DFT results

formula	space group	case	functional	remark	result
monoclinic hafnium oxide	-	La_Hf-Sn_Hf, charge 0, spin 1/2, about C1 symmetry, nucleus: Sn with 6 O at 2.00 to 2.13 Å, part of the defect, 2.79 Å from the atom with the most spin	DD-PBE0 on HSE06 geometries	-	local spin population from Voronoi analysis -0.005 electrons
gas-phase silylation Co(Me-amd)2 + Si2H6 → Co(Me-amd)(SiH3) + SiH3N(C(CH3)(NCH3))(CH3)	-	Me-amd: N,N'-dimethylacetamidinate	r2SCAN-D4//ωB97X-D3(BJ)	not checked against measurements	heat of reaction ΔH at 298 K 73.8 kJ mol⁻¹
the third transition state in the aqueous cleavage of the Si-Ge bond of Si(GeH3)(OH)F-GeH3 (a cluster model of SiGe) by water	-	3 further explicit waters, in pure water, associative path; at this point: 2 H transfers	B3LYP-D4/C-PCM	-	Si(central)–Ge(leaving) bond length 4.177 Å; imaginary frequency magnitude 1024 cm-1
one adsorbed nickel atom at a step with a triangular microfacet (B type) on the (0001) surface of zinc	-	-	r2SCAN+rVV10	this method missed its lab check on barriers; a lower site may have been missed; the adatom is metastable, as it's lower once it enters or rearranges the surface	ledge diffusion barrier, hopping at the foot of the step 0.155 eV
Sn-N bond breaking by aqueous HCl etchant on surface-oxidized Sn nitride (surface cluster model SnF₃-NHSn(OH)₃)	-	with 3 extra waters treated explicitly, 1 mol L⁻¹ preassembled etchant, metal first coordinates the incoming group	ωB97M-V/C-PCM//B3LYP-D4	this method missed its lab check; no saddle was found, so a constrained structure stands in for it; includes the metal's uptake of water; the metal may hold too few waters; forms with a further bridge, which can be much lower, were left out	free energy of the second transition state (Sn–N bond breaking) relative to the isolated reactants at 25 °C -126.3 kJ mol⁻¹
Cl transfer to the surface (SiH₂Cl₂* → SiH₂Cl* + Cl*) on the Si-terminated Mo₃Si(110) slab with a preadsorbed I layer of 5.9 atoms nm⁻²	-	surface cell area 1.35 nm²	rev-vdW-DF2	this method missed its lab check on clean surfaces' barriers; the saddle has no imaginary mode on a rigid slab; the layer rearranges into a higher form than its reference, and a lower one may exist; DFT didn't follow the whole path; it binds differently on the clean surface	change in transition-state energy from the clean surface, with both energies relative to the gas 2.84 eV
clean TiC(100) surface with an adsorbed Sn_6 cluster	-	most stable structure located, not reacted with the substrate	PBEsol	the same calculation in r2SCAN+rVV10 missed its lab check; a larger cell may hold a lower, longer shape; the program warned about an electronic state	per-atom atomization energy of the supported cluster, to free atoms and the bare surface 3.98 eV
Nb₄N₃	I4/mmm, tetragonal	Sn diffusing by the vacancy mechanism, on the Nb sublattice, in a pair with one Nb vacancy	PBEsol on r2SCAN geometries	not checked against measurements; the host rearranges differently round the pair and the lone vacancy	vacancy–solute binding energy, positive for attraction 0.78 eV
reaction MoCp2Cl2* → MoCp2Cl* + Cl* on Mo(110) precovered with 11.4 Si per nm²	-	surface cell area 1.75 nm²	harmonic transition-state theory on RPBE//rev-vdW-DF2	may be too fast, as any rise to the separated fragments isn't counted	log10 of the reactive sticking coefficient at 300 °C -6.7
rearranged form of bare β-Si3N4(0001)	-	one impact of a neutral 35 eV Ar atom, incident along the normal, on a line that passes 1.78 Å from N 0.8 Å below the top and 0.46 Å from Si 1.9 Å below the top, slab at 0 K, depths below the host's highest atom, negative above it	r2SCAN molecular dynamics	one trajectory, not a mean	PE gain (t = 1 fs) -0.03 eV; PE gain (t = 6 fs) 0.11 eV; PE gain (t = 11 fs) 1.03 eV; PE gain (t = 16.2 fs) 4.35 eV; PE gain (t = 21.9 fs) 14.34 eV; PE gain (t = 24.9 fs) 19.06 eV
SiC (silicon carbide)	P6₃mc, hexagonal	V on Si's site at the C core of the basal 90° Shockley partial, 4H polytype, Burgers vector 1/3⟨1-100⟩, line along ⟨11-20⟩, glide plane (0001), core structure: glide set, with the single-period reconstruction, one defect per 12.3 Å of line	HSE06 on r2SCAN geometries	not checked against measurements	equilibrium charge state q at the dislocation core for E_F = E_VBM + E_g/2 0.00 e; most stable charge state in the bulk with the Fermi level at mid-gap 0.00 e; core-site defect level (+1/0) above bulk E_v 0.98 eV; core-site defect level (0/-1) above bulk E_v 2.13 eV; (+1/0) transition level above the bulk valence band maximum for the defect in bulk material 1.05 eV; (0/-1) transition level above the bulk valence band maximum for the defect in bulk material 1.96 eV
the reaction HCN* → CH* + N* on Si-terminated tetragonal WSi2(112) precovered with 14.5 Si per nm²	-	1.24 nm² cell	rev-vdW-DF2	not checked against measurements; an adsorbed state may be short-lived; the search may have missed a lower arrangement of the layer	energy of reaction with all species adsorbed separately -1.96 eV
amorphous indium gallium zinc oxide with an atomic ratio of In:Ga:Zn = 2:3:1	-	Ga atom (bonded to 4 O and 1 H; to 5 O without the defect; 1.85 Å from the defect) at an O vacancy holding two H (charge 0; as two H on metals; the missing O was bonded to 1 In and 2 Ga; nearest metals In at 1.9 Å, Ga at 2.0 Å, Ga at 2.5 Å, Ga at 3.2 Å and Ga at 3.6 Å)	LAK on r2SCAN geometries	such values missed their lab check; a learned potential made the glass; includes a lasting rearrangement of the glass	⁷¹Ga quadrupolar coupling constant C_Q -14.9 MHz
Ru(acac)2(CO)₂* → Ru(acac)(CO)₂* + acac* step on Ru(0001) with 5.0 H per 100 Å² preadsorbed	-	1.59 nm² cell, acac: acetylacetonate	RPBE//rev-vdW-DF2	the search may have missed a lower arrangement of the layer; DFT didn't follow the whole path; the reactant is unbound in this method, so this means little	forward activation barrier from the adsorbed reactant 0.84 eV
CH₂CCHC(CH₂)O* → CH₂CCHCCH₂* + O* step on the (001) face of Al/Cu-terminated η2-CuAl, indexed with b < c < a	-	-	harmonic transition-state theory on optB88-vdW//rev-vdW-DF2	the same calculation in rev-vdW-DF2 missed its lab check on barriers; a much lower path may exist	log10 k_fwd (s⁻¹) at 200 °C -1.2; log10 k_fwd (s⁻¹) at 300 °C 1.4; log10 k_fwd (s⁻¹) at 400 °C 3.1; log₁₀(k_−1/s⁻¹), reverse step, per site with θ = 1 for each reacting adsorbate, T = 300 °C -3.5
amorphous indium gallium zinc oxide with an atomic ratio of In:Ga:Zn = 2:1:2	-	O atom (bonded to 3 In and 1 Zn; 2.72 Å from the defect) at an O vacancy holding one H (charge +1; as H on metal; the missing O was bonded to 3 In and 1 Zn; nearest metals In at 1.8 Å, Zn at 2.0 Å, In at 2.2 Å, Ga at 3.5 Å and Zn at 3.7 Å)	LAK on r2SCAN geometries	such values missed their lab check; a learned potential made the glass; includes a lasting rearrangement of the glass	¹⁷O quadrupolar coupling constant C_Q -2.31 MHz
hydrogen-covered (100) face of Si₀.₅Ge₀.₅ (2×1 phase, one H bound to each dimer atom)	-	band of the umbrella of CH3 bonded to N (3 modes per cell) at the reacting site after the step Si-H* + Hf(NEtMe)4 → Si-Hf(NEtMe)3* + HNEtMe, cell area 1.2 nm²	PBEsol	not checked against measurements; one random arrangement of the alloy; the product may have lower forms	out-of-plane IR intensity per cell 3.6 km/mol
a shorted capacitor of polar (Pca21) ZrO2 (001) between Si-ended WSi2(001) electrodes	-	8 cation planes thick, tetragonal WSi2 strained to fit the film, abrupt single-domain model, polarization counted from cubic fluorite, polarized from bottom to top, with one O moved from the film's outermost layer into the electrode at the top interface, one per 53 Å², neutral cell, planes counted from the interface that the polarization points away from	r2SCAN+rVV10	not checked against measurements	defect-induced Δ(E_band − E_F) in cation plane 7 -0.67 eV; defect-induced Δ(E_band − E_F) in cation plane 8 -0.36 eV
ZrN	Fm-3m	in biaxial tension in (100), equal strains in the plane, free along its normal	r2SCAN	-	effective elastic constant of the slowest sound wave at a biaxial strain of 8% 68.6 GPa
homogeneous gas reaction in which PtH₂F₄ and SiH₄ swap ligands to yield PtH₃F₃ and SiH₃F	-	-	PBE0-D3(BJ)//ωB97X-D3(BJ)	not checked against measurements; a species has a lower, rearranged form; strong spin-orbit coupling is left out	heat of reaction ΔH at 298 K 104.8 kJ mol⁻¹
Si	Fd-3m	O on Si's site at the 30° Shockley partial, Burgers vector 1/6⟨112⟩, line along ⟨110⟩, glide plane (111), core structure: glide set, with its core atoms paired along the line, one defect per 15.4 Å of line	HSE06 on r2SCAN geometries	not checked against measurements	equilibrium charge state q at the dislocation core for E_F = E_VBM + E_g/2 0.00 e; most stable charge state in the bulk with the Fermi level at mid-gap 0.00 e; (0/-1) transition level above the bulk valence band maximum for the defect in bulk material 0.81 eV
the aqueous oxidation of the Ge-Sn bond of GeF3-SnH3 (a cluster model of GeSn) by HO2⁻	-	3 further explicit waters, etchant at 1 mol/L, multistep oxidation	ωB97M-V/C-PCM//B3LYP-D4	this method missed its lab check	free energy of the pre-reaction complex with respect to the isolated reactants at 25 °C 76.4 kJ mol⁻¹; Gibbs free energy at 25 °C of adduct intermediate Int1 referenced to the infinitely separated reactants 12.7 kJ mol⁻¹; relative free energy at 25 °C of the adduct formed as the second intermediate, with the sum of the isolated reactants set to zero -46.1 kJ mol⁻¹; G(TS3, Ge-O breaking) − ΣG(isolated reactants) at 25 °C -44.1 kJ mol⁻¹; Gibbs energy of the third reaction intermediate (adduct) minus the summed Gibbs energies of the individual reactants at 25 °C -53.4 kJ mol⁻¹; Gibbs energy of the fourth transition state relative to the separated reactants (Sn-O forms, Ge-Sn breaks and Ge-O breaks, 25 °C) -11.4 kJ/mol
wurtzite aluminum nitride	-	B_Al-Y_Al, charge -1, spin 1/2, about Cs symmetry, nucleus: Al with 4 N at 1.88 to 1.92 Å and 1 B at 2.39 Å, 2.39 Å from the atom with the most spin, mean of 2 alike	HSE06	-	local spin population from Voronoi analysis 0.077 electrons; integrated s spin density inside the atomic PAW sphere -0.001 electrons; p-projected spin magnetization within the atom's PAW sphere 0.014 electrons; N_d↑ − N_d↓ in the atom's PAW sphere 0.017 electrons
*NHN → *NH + *N over Pt(111)	-	-	r2SCAN+rVV10//rev-vdW-DF2	the same calculation in rev-vdW-DF2 missed its lab check	forward activation barrier from the adsorbed reactant 1.79 eV
surface reaction SiCl₄* → SiCl₃* + Cl* over PtSi(011), Si-terminated, axes b < a < c, with a preadsorbed F density of 5.1 per nm²	-	surface cell area 1.58 nm²	harmonic transition-state theory on RPBE//rev-vdW-DF2	the surface itself rearranges; the layer rearranges into a higher form than its reference, and a lower one may exist; may be too fast, as any rise to the separated fragments isn't counted	log10 of the reactive sticking probability at 300 °C, assuming no blocking by the layer -28.2
aqueous cleavage of the Ga-O bond of Ga(OH)2(H2O)-OSn(OH)3 (a cluster model of an oxide of In, Ga, Zn or Sn, such as IGZO or ITO) by water	-	hydrolyzed in pure water, 3 more waters included explicitly	B3LYP-D4/C-PCM	this method missed its lab check; the metal has fewer neighbors than in many solids, so may react far more easily than its film; the metal may hold too few waters; ωB97M-V's barriers on metals are below measured ones; forms with a further bridge, which can be much lower, were left out	Gibbs free energy rise ΔG (25 °C, between the two barrier-defining points of ωB97M-V) 34.5 kJ mol⁻¹
hexagonal La2O3	P-3m1	N on O's site, net spin 1 μB at charge +6 and 0 μB at charge +5, in a metastable form at charge +5	DD-r2SCAN	it has rearranged away from the named sites; one charge is never the lowest (negative U); an unsure charge correction; such values missed their lab check	effective phonon energy ħΩ in charge state +6, along the +6/+5 configuration coordinate 33 meV; ΔE_rel at q = +5, initial geometry q = +6 1.79 eV; S (q = +5, from the q = +6 geometry) 45; effective phonon energy ħΩ in charge state +5, along the +6/+5 configuration coordinate 36 meV; luminescence band width at 0 K for capture of an electron by the defect with charge +6 0.62 eV
3-atom Mg cluster on hydroxylated α-Al₂O₃(0001), with 15.3 bridging OH per nm²	-	most stable structure located, not reacted with the substrate	rev-vdW-DF2	the same calculation in r2SCAN+rVV10 missed its lab check; may include a change of the surface itself	energy gain per atom on clustering of isolated adatoms (positive if clustering is favourable) 0.17 eV; E_detach (one atom to an isolated adatom) 0.60 eV; formation energy per atom relative to the bulk metal 0.79 eV; per-atom atomization energy of the supported cluster, to free atoms and the bare surface 0.58 eV
amorphous In-Ga mixed oxide with a molar In-to-Ga ratio of 2:1	-	O atom (neighbours In at 2.08 Å (which has 5 O), In at 2.13 Å (6 O), In at 2.27 Å (6 O), In at 2.47 Å (7 O)), no defects, quench #8, broadening = 1 eV, energy calibrated to expt. ZnO peak	r2SCAN with half a core hole	such values missed their lab check; a learned potential made the glass	O K-edge onset energy (σ = 0.25 Mb) 531.22 eV; O K-edge absorption centroid position in the 528–548 eV window 538.28 eV; oxygen K-edge absorption peak energy (1st of 5 peaks) 533.4 eV; O K-edge XAS peak position (peak 2 of 5) 536.4 eV; O K-edge absorption peak energy (3rd of 5 peaks) 538.7 eV; energy of the 4th of 5 peaks in the oxygen K-edge X-ray absorption spectrum 543.1 eV
substitutional nitrogen (N_O) with additional hydrogen near the a-SiO₂/a-InGaZnO₄ heterointerface	-	1.1 Å from interface 2 on the amorphous InGaZnO₄ side	HISS	one site in one model; not checked against measurements	energy released on binding a free H atom, with the defect in charge state 0 both before and after 4.64 eV; detachment energy of hydrogen as a free atom when the Fermi level lies at the conduction band edge of amorphous InGaZnO₄ 2.97 eV
rutile SnO2	P42/mnm	Ni on Sn's site, charge +1, spin 1/2, about C2v symmetry, nucleus: O with 1 Ni at 1.85 Å and 2 Sn at 2.11 Å, 3.78 Å from the atom with the most spin	r2SCAN on HSE06 geometries	the sign means little, as η is near 1	¹⁷O nuclear quadrupole coupling e²Qq/h 8.16 MHz
bare Co(0001)	-	C atom (bonded to 3 H and N; one of 2 alike) of intact adsorbed HNMe2, coverage 1.19 per nm²	r2SCAN ΔSCF on r2SCAN+rVV10 geometries	not checked against measurements	core-level C 1s binding-energy shift (relative to C bonded to 3 H and N in gaseous HNMe2, after adding the adsorbate-free surface's work function) -0.72 eV; initial-state part of the C 1s shift (relative to C bonded to 3 H and N in gaseous HNMe2, after adding the adsorbate-free surface's work function) 1.69 eV; final-state (screening) part of the C 1s shift (relative to C bonded to 3 H and N in gaseous HNMe2, after adding the adsorbate-free surface's work function) -2.41 eV